Simulation summary

The complex formed by interstitial H and a Mg vacancy (H_i–V_Mg) in magnesium monoxide (charge +1, spin 1, about Cs symmetry, nucleus: O with 5 Mg at 2.12 to 2.24 Å, with the most spin) was studied in HSE06 hybrid DFT (remark: HSE06, which gave the structure, may spread the hole too far), where its principal ¹⁷O hyperfine value (smallest in size) equals 33.2 MHz, its principal ¹⁷O hyperfine value (middle in size) equals 34.7 MHz, its principal ¹⁷O hyperfine value (largest in size) equals -135 MHz and its core-polarization part of the isotropic ¹⁷O hyperfine coupling equals 47.9 MHz. Within HSE06 hybrid DFT, a substitutional Fe impurity at the Si site (Fe_Si) in α-quartz silicon(IV) oxide (charge -1, spin 5/2, about C2 symmetry, nucleus: O with 1 Si at 1.58 Å and 1 Fe at 1.84 Å, 1.84 Å from the atom with the most spin, mean of 2 alike) is found to have a principal ¹⁷O hyperfine value (smallest in size) of -12.8 MHz, a principal ¹⁷O hyperfine value (middle in size) of -14.7 MHz, a principal ¹⁷O hyperfine value (largest in size) of -19.4 MHz and a core-polarization part of the isotropic ¹⁷O hyperfine coupling of 4.12 MHz. A substitutional Cr impurity at the Ga site (Cr_Ga) in monoclinic gallia (charge +1, spin 1, on the Ga site with 6 O at a mean 2.00 Å, about Cs symmetry, nucleus: O with 2 Ga at 1.86 to 2.01 Å and 1 Cr at 1.88 Å, 1.88 Å from the atom with the most spin, mean of 2 alike) was studied in HSE06 hybrid DFT, where its principal ¹⁷O hyperfine value (smallest in size) equals 1.28 MHz, its principal ¹⁷O hyperfine value (middle in size) equals -1.60 MHz, its principal ¹⁷O hyperfine value (largest in size) equals 6.84 MHz and its core-polarization part of the isotropic ¹⁷O hyperfine coupling equals -0.50 MHz. Within HSE06 hybrid DFT, F on O's site in monoclinic ZrO2 (P21/c) (charge 0, spin 1/2, on the O site with 3 Zr at a mean 2.09 Å, about C1 symmetry, nucleus: O with 4 Zr at 2.14 to 2.29 Å, 2.14 Å from the atom with the most spin) is found to have a principal ¹⁷O hyperfine value (smallest in size) of 5.82 MHz, a principal ¹⁷O hyperfine value (middle in size) of 7.86 MHz, a principal ¹⁷O hyperfine value (largest in size) of -12.5 MHz and a core-polarization part of the isotropic ¹⁷O hyperfine coupling of 3.25 MHz. Within HSE06 hybrid DFT, a vacancy of O next to a vacancy of O in Si2N2O (Cmc21) (charge +1, spin 1/2, about Cs symmetry, nucleus: O with 2 Si at 1.63 to 1.64 Å, 3.68 Å from the atom with the most spin, mean of 2 alike) (remark: this charge is never the stable one) is found to have a principal ¹⁷O hyperfine value (smallest in size) of -2.67 MHz, a principal ¹⁷O hyperfine value (middle in size) of -2.74 MHz, a principal ¹⁷O hyperfine value (largest in size) of -3.99 MHz and a core-polarization part of the isotropic ¹⁷O hyperfine coupling of 0.25 MHz. The complex formed by interstitial H and a substitutional Si impurity at the Al site (H_i–Si_Al) in corundum (aluminium oxide) (charge +1, spin 1/2, about C1 symmetry, nucleus: O with 4 Al at 1.85 to 2.00 Å and 1 H at 2.03 Å, 2.03 Å from the atom with the most spin) was studied in HSE06 hybrid DFT (remark: this charge is never the stable one), where its principal ¹⁷O hyperfine value (smallest in size) equals -31.0 MHz, its principal ¹⁷O hyperfine value (middle in size) equals -31.1 MHz, its principal ¹⁷O hyperfine value (largest in size) equals -60.9 MHz and its core-polarization part of the isotropic ¹⁷O hyperfine coupling equals 7.40 MHz. Interstitial Au (Au_i) in monoclinic hafnium dioxide (P2_1/c) (charge +2, spin 1/2, about Ci symmetry, nucleus: O with 3 Hf at 2.02 to 2.12 Å, 4.69 Å from the atom with the most spin, mean of 2 alike) was studied in HSE06 hybrid DFT (remark: this charge is never the stable one), where its principal ¹⁷O hyperfine value (smallest in size) equals -0.70 MHz, its principal ¹⁷O hyperfine value (middle in size) equals -0.80 MHz, its principal ¹⁷O hyperfine value (largest in size) equals -3.39 MHz and its core-polarization part of the isotropic ¹⁷O hyperfine coupling equals 0.66 MHz. Within HSE06 hybrid DFT, the complex formed by an In vacancy and a substitutional Mg impurity at the In site (V_In–Mg_In) in bixbyite indium sesquioxide (charge -1, spin 1/2, on the In site with 6 O at a mean 2.18 Å and the In site with 6 O at a mean 2.19 Å, about C1 symmetry, nucleus: O with 1 Mg at 2.15 Å and 3 In at 2.17 to 2.20 Å, 2.78 Å from the atom with the most spin) is found to have a principal ¹⁷O hyperfine value (smallest in size) of -1.87 MHz, a principal ¹⁷O hyperfine value (middle in size) of -2.01 MHz, a principal ¹⁷O hyperfine value (largest in size) of -11.1 MHz and a core-polarization part of the isotropic ¹⁷O hyperfine coupling of 2.33 MHz. Within HSE06 hybrid DFT, a substitutional Ag impurity at the Zn site (Ag_Zn) in zinc monoxide (charge 0, spin 1/2, about C3v symmetry, nucleus: O with 4 Zn at 1.98 to 2.00 Å, 3.17 Å from the atom with the most spin) is found to have a principal ¹⁷O hyperfine value (smallest in size) of -3.42 MHz, a principal ¹⁷O hyperfine value (middle in size) of -3.42 MHz, a principal ¹⁷O hyperfine value (largest in size) of -6.26 MHz and a core-polarization part of the isotropic ¹⁷O hyperfine coupling of 0.52 MHz. Within HSE06 hybrid DFT, a Si vacancy (V_Si) in zircon-type hafnium(IV) silicate (charge +1, spin 3/2, about Cs symmetry, nucleus: O with 1 Si at 1.78 Å and 2 Hf at 2.20 to 2.29 Å, 4.59 Å from the atom with the most spin, mean of 2 alike) (remark: this charge is never the stable one; a lower, rearranged state exists; the state is in doubt; the ground state is unsure) is found to have a principal ¹⁷O hyperfine value (smallest in size) of 5.40 MHz, a principal ¹⁷O hyperfine value (middle in size) of 5.97 MHz, a principal ¹⁷O hyperfine value (largest in size) of -70.1 MHz and a core-polarization part of the isotropic ¹⁷O hyperfine coupling of 21.5 MHz. The complex formed by interstitial O and a substitutional B impurity at the C site (O_i–B_C) in 4H-carborundum (4H polytype, charge +2, spin 1/2, on the quasi-cubic site of C, about Cs symmetry, nucleus: O with 1 B at 1.32 Å and 2 Si at 1.80 to 1.83 Å, part of the defect, 1.32 Å from the atom with the most spin) was studied in HSE06 hybrid DFT, where its principal ¹⁷O hyperfine value (smallest in size) equals 7.27 MHz, its principal ¹⁷O hyperfine value (middle in size) equals 8.45 MHz, its principal ¹⁷O hyperfine value (largest in size) equals -60.0 MHz and its core-polarization part of the isotropic ¹⁷O hyperfine coupling equals 19.1 MHz. Within HSE06 hybrid DFT, an oxygen divacancy (V_O–V_O) in α-quartz germanium oxide (charge -1, spin 1/2, about C2 symmetry, nucleus: O with 2 Ge at 1.72 to 1.81 Å, 4.15 Å from the atom with the most spin, mean of 2 alike) is found to have a principal ¹⁷O hyperfine value (smallest in size) of -27.8 MHz, a principal ¹⁷O hyperfine value (middle in size) of -28.5 MHz, a principal ¹⁷O hyperfine value (largest in size) of -53.5 MHz and a core-polarization part of the isotropic ¹⁷O hyperfine coupling of 6.44 MHz. Within HSE06 hybrid DFT, Ti on Hf's site in HfZrO4 (Pc) (polar orthorhombic phase, Hf and Zr in alternate (001) planes, charge -1, spin 1/2, about C1 symmetry, nucleus: O with 1 Ti at 2.06 Å, 1 Zr at 2.09 Å and 1 Hf at 2.11 Å, 2.06 Å from the atom with the most spin) is found to have a principal ¹⁷O hyperfine value (smallest in size) of -0.35 MHz, a principal ¹⁷O hyperfine value (middle in size) of 5.41 MHz, a principal ¹⁷O hyperfine value (largest in size) of 6.45 MHz and a core-polarization part of the isotropic ¹⁷O hyperfine coupling of 0.23 MHz. An O interstitial (O_i) in A-type lanthanum(III) oxide (charge -1, spin 1/2, about C2h symmetry, nucleus: O with 4 La at 2.35 to 2.41 Å and 1 O at 2.47 Å, 2.47 Å from the atom with the most spin, mean of 2 alike) was studied in HSE06 hybrid DFT (remark: this charge is never the stable one), where its principal ¹⁷O hyperfine value (smallest in size) equals -3.37 MHz, its principal ¹⁷O hyperfine value (middle in size) equals -3.50 MHz, its principal ¹⁷O hyperfine value (largest in size) equals -58.8 MHz and its core-polarization part of the isotropic ¹⁷O hyperfine coupling equals 15.9 MHz. Within HSE06 hybrid DFT, the complex formed by a Zn vacancy and a substitutional Al impurity at the Ga site (V_Zn–Al_Ga) in monoclinic indium gallium zinc oxide (P2/m) (Ga and Zn ordered in rows, charge -1, spin 1/2, about C1 symmetry, nucleus: O with 1 Ga at 1.90 Å and 1 Zn at 1.99 Å, with the most spin) (remark: this charge is never the stable one) is found to have a principal ¹⁷O hyperfine value (smallest in size) of 78.3 MHz, a principal ¹⁷O hyperfine value (middle in size) of 79.4 MHz, a principal ¹⁷O hyperfine value (largest in size) of -301 MHz and a core-polarization part of the isotropic ¹⁷O hyperfine coupling of 109 MHz.